Simulation summary

uncovered (111) face of iridium, surface Ir atom (bonded to 9 Ir, and to Al of the adsorbate; level with the adsorbate-free surface's top heavy atom) beside intact adsorbed AlCl3, coverage 0.98 per nm² by r2SCAN+rVV10 → shortest bond length Ir-Ir 2.68 Å, longest bond length Ir-Ir 2.78 Å, bond length Ir-Al (to the adsorbate) 2.43 Å